Computed values

amorphous In-Ga-Zn oxide (In:Ga:Zn = 4:1:1), H atom (of a hydroxyl; nearest O at 0.987 and 1.69 Å; its O has In at 2.12 Å (which has 6 O), In at 2.27 Å (4 O), In at 2.48 Å (6 O)) at interstitial H (charge -1; as a hydroxyl; nearest metals In at 2.3 Å, Zn at 2.4 Å, In at 2.5 Å, Zn at 2.5 Å and In at 2.7 Å) by LAK on r²SCAN geometries (remark: such values missed their lab check, which had only other elements; a learned potential made the glass; it may ionize in a larger cell; metals trap two of the electrons, and in HSE06 such forms are almost never as stable as charge +1) → quadrupole coupling C_Q of ²H 0.218 MHz, field-gradient asymmetry η 0.09
amorphous In-Ga-Zn oxide (In:Ga:Zn = 1:1:4), H atom (neighbours Ga at 1.68 Å (which has 3 O), Zn at 1.73 Å (3 O); nearest O at 2.79 and 2.85 Å) at an O vacancy holding one H (charge +1; as H on metal; the missing O was bonded to 1 Ga and 2 Zn; nearest metals Ga at 1.7 Å, Zn at 1.9 Å, Zn at 2.9 Å, Ga at 3.4 Å and Zn at 3.4 Å) by HSE06 on r²SCAN geometries (remark: such values missed their lab check, which had only other elements; a learned potential made the glass) → quadrupole coupling C_Q of ²H 0.066 MHz, field-gradient asymmetry η 0.36
amorphous InGaZnO4 cooled from the melt at 270 K/ps, H atom (of a hydroxyl; nearest O at 0.966 and 2.62 Å; its O has Zn at 2.05 Å (which has 4 O), In at 2.22 Å (5 O), In at 2.25 Å (6 O)) at interstitial H (charge +1; as a hydroxyl; nearest metals Zn at 2.5 Å, In at 2.8 Å, In at 2.8 Å, Ga at 3.0 Å and In at 3.1 Å) by DFT (r2SCAN) (remark: such values missed their lab check, which had only other elements; a learned potential made the glass) → quadrupole coupling C_Q of ²H 0.301 MHz, field-gradient asymmetry η 0.02
amorphous In-Ga-Zn oxide (In:Ga:Zn = 5:1:6), H atom (of a hydroxyl; nearest O at 0.972 and 2.39 Å; its O has Zn at 2.12 Å (which has 4 O), Zn at 2.18 Å (4 O), In at 2.22 Å (5 O)) at interstitial H (charge +1; as a hydroxyl; nearest metals Zn at 2.5 Å, Zn at 2.6 Å, In at 2.7 Å, In at 3.0 Å and Zn at 3.3 Å) by HSE06 on r²SCAN geometries (remark: such values missed their lab check, which had only other elements; a learned potential made the glass) → quadrupole coupling C_Q of ²H 0.288 MHz, field-gradient asymmetry η 0.01